Computed values

- gas-phase dissociative ionization e⁻ + Sb(NEtMe)2(OH) → Sb(NEtMe)(OH) + NEtMe⁺ (rearranged) + 2 e⁻: B2GP-PLYP-D3(BJ)//ωB97X-D3(BJ) (remark: not checked against measurements) thermochemical threshold energy at 0 K 7.61 eV
- gas-phase dissociative ionization e⁻ + SbCl2(OSiMe3) → SbCl2 + OSiMe3⁺ (rearranged) + 2 e⁻: CCSD(T)//ωB97X-D3(BJ) (remark: not checked against measurements) thermochemical threshold energy at 0 K 10.01 eV
- I⁻ + ReI4⁺ ion-pair channel of gas-phase ReI5 under electron impact: CCSD(T)//ωB97X-D3(BJ) (remark: not checked against measurements) thermochemical threshold energy at 0 K 5.75 eV
- the gas-phase ion-pair formation e⁻ + Si(OMe)2(OEt) → Si(OMe)(OEt)⁺ + OCH3⁻ + e⁻: CCSD(T)//ωB97X-D3(BJ) (remark: not checked against measurements) thermochemical threshold energy at 0 K 9.79 eV
- the gas-phase dissociative ionization e⁻ + BMe3(thf) → BMe2(thf) + CH3⁺ + 2 e⁻, thf: tetrahydrofuran: ωB97M-V//ωB97X-D3(BJ) (remark: not checked against measurements) thermochemical threshold energy at 0 K 14.06 eV
- the gas-phase dissociative ionization e⁻ + AlCl2(dmp) → AlCl(dmp) + Cl⁺ + 2 e⁻, dmp: 3-dimethylaminopropyl: CCSD(T)//ωB97X-D3(BJ) (remark: not checked against measurements) thermochemical threshold energy at 0 K 18.33 eV
- gas-phase dissociative ionization e⁻ + NbCl5(NMe3) → NbCl5 + NMe3⁺ + 2 e⁻: r2SCAN-D4//ωB97X-D3(BJ) (remark: not checked against measurements) thermochemical threshold energy at 0 K 8.32 eV
- gas-phase dissociative ionization e⁻ + In(OH)(Me-amd)2 → In(OH)(Me-amd)⁺ + Me-amd + 2 e⁻, Me-amd: N,N'-dimethylacetamidinato: B2GP-PLYP-D3(BJ)//ωB97X-D3(BJ) (remark: not checked against measurements) thermochemical threshold energy at 0 K 9.55 eV